Simulation summary

Compound, Method, Remark, Work function of the separated electrode [eV], Rigid work of separation [J m-2]
Al3Nb on amorphous HfO2, r²SCAN, a learned potential made the glass, 4.24, 2.03
CrSi3 on amorphous Al2O3, r²SCAN, a learned potential made the glass, 4.79, 1.34